Task: estimate the r²SCAN+rVV10 result for Mn at the In position (MnIn) in zincblende indium monophosphide.
Answer: d_min(Mn–P), q = 0 2.43 Å, distance of the Mn atom from the lattice site, charge 0 0.04 Å, d_min(Mn–P), q = -1 2.43 Å and distance of the Mn atom from the lattice site, charge -1 0.06 Å